formula  space group  system  functional  remark  me* [m0]  lab value
rhombohedral barium carbonate  R3m  uniaxial [0001] strain of +4.5%  DFT-PBEsol  -  0.81  -
rhombohedral zinc silicon nitride  R3m  -  DFT-r2SCAN  -  0.25  -
rock-salt BaS  Fm-3m  +1.5% biaxial strain in the (111) plane  DFT-PBEsol  -  0.43  -
Ca6As2PI3  C2/m  -  DFT-PBEsol  doubtful  0.42  -
tetragonal ordered AlSb0.25As0.75  I-42m  -  DFT-PBE  -  0.15  -
cristobalite-type boron orthophosphate  -  at 1.5 GPa  DFT-PBEsol  -  0.57  -
cubic zinc telluride  F-43m  biaxial ε∥ = -1.5%, (110) plane  rSCAN  -  0.12  unstrained ZnTe (cubic, F-43m): electron mass 0.122 m_e
orthorhombic GaSc2YN4  Cmmm  -  DFT-PBEsol  -  0.21  -
cubic indium monophosphide  F-43m  uniaxially strained by +3% along [001], zero transverse strain  DFT-PBE  doubtful: the gap is so narrow that the bands may be inverted  0.02  unstrained InP (F-43m): electron mass 0.079 m_e (298 K, density-of-states)
cubic InB3N4  P-43m  biaxial ε∥ = +1.5%, (001) plane  GFN1-xTB (tight binding)  doubtful  0.65  -
Al3PAs2  I-4m2  -  DFT-PBEsol  doubtful  0.32  -
tetragonal Al2InAsSb2  I-4m2  -  DFT-PBEsol  -  0.04  -